Calculated properties

formula & system & method & remark & result \\
\hline
180° domain wall on (110) in ferroelectric orthorhombic Pca2_1 Hf$_{0.5}$Zr$_{0.5}$O$_{2}$ with Y substituted for Hf at the wall & with the tetragonal pattern reversed and the polar layers in register, cations ordered in planes that alternate along c, charge -1, defect at (0.5, 0.5, 0) of the non-polar parent's cell, one defect per 74 Å² of wall & r2SCAN on r2SCAN+rVV10 geometries & not checked against measurements; uncorrected for its images' field, which can attract the wall & trapping energy of the defect at the domain wall, positive if attractive 0.094 eV; abs(E$_{domain}$ 1 − E$_{domain}$ 2) of the defect 0.001 eV \\
vacant O site at the 180° domain wall lying in the (010) plane of the polar o-phase (Pca2₁) of HfO$_{2}$ & same tetragonal distortion in both domains, no polar-layer offset, q = +2, defect at nonpolar parent coordinates (0.25, 0.25, 0.25), 4-coordinate O site, 53 Å² of DW per defect & r2SCAN on r2SCAN+rVV10 geometries & not checked against measurements; the wall slides freely from some places; uncorrected for its images' field, which can attract the wall & trapping energy of the defect at the domain wall, positive if attractive 0.738 eV \\
Sr in place of Ba at the 180° domain wall on (100) in tetragonal BaTiO3 & with a and b clamped to SrTiO3, charge 0, defect at (0, 0, 0) of the non-polar parent's cell, one defect per 65 Å² of wall & r2SCAN on r2SCAN+rVV10 geometries & not checked against measurements & trapping energy of the defect at the domain wall, positive if attractive 0.000 eV; abs(E$_{domain}$ 1 − E$_{domain}$ 2) of the defect 0.000 eV \\
a vacancy of O at the 180° domain wall on (110) in polar orthorhombic (Pca21) Hf0.5Zr0.5O2 & with the tetragonal pattern reversed and the polar layers in register, cations ordered in planes that alternate along c, charge +2, defect at (0.25, 0.75, 0.25) of the non-polar parent's cell, 3-fold O site, one defect per 74 Å² of wall & r2SCAN+rVV10 & not checked against measurements; uncorrected for its images' field, which can attract the wall & trapping energy of the defect at the domain wall, positive if attractive 0.818 eV; abs(E$_{domain}$ 1 − E$_{domain}$ 2) of the defect 0.000 eV \\